First-principles data

According to r2SCAN, orthorhombic Hf3O3N2 [#36] has a bulk modulus of 193 GPa.